{"formula": "Hf5Ir3", "sg": "P63/mcm", "case": "Zr substituting for Hf (8-fold site), 1 in 20", "xc": "HSE12", "DOS near EF (about ±0.4 eV) [states/eV per atom]": 0.637}
{"formula": "NpCuPO", "sg": "P4/nmm", "case": "(100) surface, 7.4 Å film", "xc": "PBEsol", "theoretical band-gap energy [eV]": 0.00}
{"formula": "rhombohedral ZnGaAsS(11-20) slab", "sg": "R3m", "case": "17.6 Å thick film", "xc": "sX-LDA", "electron affinity χ [eV]": 3.89}
{"formula": "rhombohedral Sc4Pt3Ag", "sg": "R-3m", "case": "Ti(Sc) (8-fold site), 1/16 substitution", "xc": "PBEsol", "DOS near EF (about ±0.4 eV) [states/eV per atom]": 0.740}
{"formula": "tetragonal Pt2Cu3", "sg": "P4_2/m", "case": "V(Pt)^×, 40-site supercell", "xc": "r2SCAN+SOC", "DOS near EF (about ±0.4 eV) [states/eV per atom]": 0.577}
{"formula": "orthorhombic germanium disulfide(010) slab", "sg": "Fdd2", "case": "9.4 Å thick film", "xc": "PET-OMAD-S (machine-learned potential)", "surface energy per unit area [J/m²]": 0.26}
{"formula": "monoclinic PdSnSe4", "sg": "P2/m", "case": "2D sheet, 2-layer-thick film", "xc": "r2SCAN+D3(BJ)", "energy of cleavage [J/m²]": 0.42}
{"formula": "tetragonal SrTe2(100) slab", "sg": "I4/mcm", "case": "3.5 Å thick film", "xc": "PBEsol", "electron affinity χ [eV]": 3.72}